Computed values

Compound & Space group & System & Method & Result \\
\hline
tetragonal CeBiTe & P4/nmm, tetragonal & -4.5% biaxial strain in (100), no Poisson relaxation & DFT (PBEsol) & average nearest-neighbor distance ⟨dNN⟩ 3.074 Å; shortest Bi–X distance (X in the first shell) 3.052 Å; longest Bi bond length in the first coordination shell 3.319 Å \\
Fe2Ru9Cu & P4/mmm & on the lattice of Fe2Ni9Cu & DFT (PBEsol) & average nearest-neighbor distance ⟨dNN⟩ 2.441 Å; average distance from the Ru site to its 12 nearest neighbors 2.464 Å \\